Computed values

Compound & Space group & Theory & Mean distance d_avg of the 5 nearest atoms from the Bi site [Å] \\
\hline
monoclinic Bi4SeTe5 & Cm, no. 8 & rev-vdW-DF2 & 3.108 \\